Computed values

Within rev-vdW-DF2, the rearrangement of adsorbed Ta(CH3O)4(NH) to adsorbed Ta(CH3OH)(CH3O)3N on the N-terminated (10-11) surface of ε-TaN is found to have a N–H distance in the transition state, breaking bond of 1.28 Å, an oxygen-hydrogen distance in the activated complex (bond being formed) of 1.24 Å, a TS imaginary mode frequency with a frozen slab (absolute value) of 1082 1/cm, a net QTAIM charge on the adsorbate in the transition state of -0.87 e and a ZPVE correction to the forward barrier height of -0.13 eV.